Computed values

Calculations on the antiphase boundary on (110) in AlAs in F-43m (with in-plane displacement from the ideal configuration, biaxial strain ε_∥ = +2%, fault repeat distance 30 Å) with TASK on r²SCAN geometries (remark: not checked against measurements) yield a calculated BGN of 0.683 eV, a ΔE_v relative to the perfect crystal of 0.579 eV and a conduction-band-edge shift with respect to the defect-free crystal, ΔE_CBM of -0.104 eV.
With LAK on r²SCAN geometries, we obtain for an O atom (bonded to 2 In and 1 Ga; 3.92 Å from the defect) at an O vacancy holding two H (charge +2; as one H on metal and a hydroxyl; the missing O was bonded to 3 In and 1 Zn; nearest metals In at 2.1 Å, In at 2.1 Å, In at 2.6 Å, Zn at 2.7 Å and Ga at 3.2 Å) in amorphous InGaZnO4 (cooled at 3 K/ps) (remark: such values missed their lab check; a learned potential made the glass) a C_Q(¹⁷O) of 5.44 MHz.
With DFT-r2SCAN, we obtain for the Σ3 (111)[1-10] symmetric tilt grain boundary in bcc Mo (tensile test perpendicular to the GB plane at 0 K with fixed in-plane lattice parameters, 30-site bicrystal 4.5 Å wide at its narrowest, GBs 14 Å apart, E_cut = 450 eV) (remark: not checked against measurements; usually a few % past an instability) a σ_ideal (peak normal tensile stress) of 38.1 GPa.
With rev-vdW-DF2//r²SCAN+rVV10, we obtain for the reaction H(surface) + HBr(g) → Br(surface) + H2(g) on Si(111), with one H on each top Si atom, after replacing 5.2 H per nm² by Br (1.15 nm² cell) (remark: r2SCAN+rVV10 missed its lab check on metals) a mean differential reaction energy over the range from zero to this coverage of -0.89 eV and an average ΔE of reaction over the coverage range from 2.6 per nm² to the present coverage of -0.82 eV.
Calculations on randomly placed Al vacancies in CuAl2 in I4/mcm (Al-site fraction 9%, overall site fraction 6.2/100, no phonons, direction-averaged) with r²SCAN + Kubo-Greenwood on PBEsol geometries (remark: not checked against measurements) yield a residual resistivity ρ_0 of 28.0 μΩ-cm and a concentration-normalised residual resistivity of the defects of 4.5 μΩ cm per % of sites.
Calculations on an O atom (neighbours Ga at 1.91 Å (which has 5 O), In at 2.09 Å (4 O), In at 2.13 Å (5 O); 3.06 Å from the defect) at an O vacancy (charge 0; the missing O was bonded to 2 In and 1 Ga; nearest metals In at 1.8 Å, In at 2.3 Å, Ga at 3.0 Å, Ga at 3.1 Å and Ga at 3.3 Å) in amorphous In-Ga oxide (In:Ga = 1:1) with HSE06 on r²SCAN geometries (remark: such values missed their lab check; a learned potential made the glass; the sign means little, as η is near 1) yield a C_Q(¹⁷O) of 4.02 MHz and a quadrupolar asymmetry of 0.90.
Calculations on a surface O atom (bonded to H and 2 Al, and to Hf of the adsorbate; donating 2 H bonds to O; level with the adsorbate-free surface's top heavy atom; one of 3 alike) beside intact adsorbed HfBr4 on hydroxyl-terminated α-Al2O3(0001) at a bridging OH coverage of 15.3 nm⁻² (at a coverage of 0.73/nm²) with r²SCAN ΔSCF on r²SCAN+rVV10 geometries (remark: its lab check passed, but had no case like this) yield a BE(O 1s) relative to E_vac of the surface prior to adsorption (single-line experimental calibration) of 536.15 eV, an O 1s core-level shift with respect to the substrate line of 1.91 eV, an initial-state contribution to the substrate-referenced oxygen 1s binding-energy shift of 1.62 eV and a ΔBE_final(O 1s) vs. substrate peak of 0.29 eV.
Calculations on the gas-phase dissociation Si(NEt2)(OMe)2⁺ → Si(OMe)2 + NEt2⁺ (rearranged) with ωB97M-V//ωB97X-D3(BJ) (remark: not checked against measurements) yield a reaction energy for dissociation at 0 K of 1.43 eV.
Calculations on BH* on Ir(211) with rev-vdW-DF2 yield a net Bader charge of the adsorbate of 0.16 e, an adsorption-induced work function shift Δφ for a surface area of 1.09 nm² per adsorbate of 0.02 eV and a highest-frequency harmonic mode of the adsorbate of 2445 1/cm.
With r²SCAN ΔSCF, we obtain for an O atom (neighbours In at 2.08 Å (which has 5 O), In at 2.16 Å (6 O), In at 2.19 Å (5 O), In at 2.33 Å (6 O); 2.54 Å from the defect) at an O vacancy (charge 0; the missing O was bonded to 3 In and 1 Zn; nearest metals Zn at 1.6 Å, In at 2.0 Å, In at 2.2 Å, In at 2.4 Å and In at 3.6 Å) in amorphous oxide with a metal composition of In:Ga:Zn = 5:1:3 (remark: not checked against measurements; a learned potential made the glass; it may ionize in a larger cell) a ΔBE(O 1s) relative to the O mean in the defect-free film of 0.03 eV.
Calculations on a rearranged form of bare monoclinic HfO2(001), after adsorbing 8.5 HF per nm² (1.05 nm² cell) with r²SCAN+rVV10 (remark: a rebuilt layer, which a real surface needn't reach; from a provisional projection) yield a mean F-Hf ICOHP for added F bonded to 2 Hf of -3.88 eV and a mean F-Hf bond order (ICOBI) for added F bonded to 2 Hf of 0.38.
Calculations on thermal ALD of CoSi2 on Si-terminated CoSi2(111) from Co(Me-amd)2, then Si2Cl6, then H2 (doses: 10 Pa for 2 s then 100 Pa for 10 s then 100 Pa for 10 s, with 5 s purges, Me-amd: N,N'-dimethylacetamidinate) with a mean-field microkinetic model on rev-vdW-DF2 (worse than guessing on published processes) (remark: this model missed its lab check; growth from the precursor alone may be false; the precursor already loosens a ligand as it lands; the model has no sink for the precursor's carbon, so any that stays limits growth; no growth of CoSi2, with solid C favoured; that may be false, as this functional puts deposition too far uphill) yield a net Co deposition per ALD cycle at 100 °C of 0.00 atoms/nm² and a net Si deposition per ALD cycle at 100 °C of 0.00 atoms/nm².